Computed values

compound  system  theory  remark  ¹⁷O NMR quadrupolar coupling parameter C_Q [MHz]
underdense amorphous InGaZnO$_{4}$ of density 5.24 g/cm³  O atom (bonded to 1 In and 2 Ga; to 1 In, 2 Ga and 1 Zn without the defect; 2.40 Å from the defect) at an O vacancy holding two H (charge +2; as one H on metal and a hydroxyl; the missing O was bonded to 2 In and 2 Zn; nearest metals In at 2.0 Å, In at 2.2 Å, Zn at 2.2 Å, Zn at 2.3 Å and Ga at 3.4 Å)  LAK on r²SCAN geometries  such values missed their lab check; a learned potential made the glass; the sign means little, as η is near 1  -4.31